DFT results

Calculations on Pt2Ni3In4 in P3m1 with PBEsol yield a density of states N(E) averaged over approximately EF ± 0.2 eV of 0.478 states/eV per atom, a GH of 39.05 GPa, a modulus of elasticity (Hill average) of 106.3 GPa, a C11 of 167.2 GPa, a C12 of 114.9 GPa and a C13 of 90.43 GPa.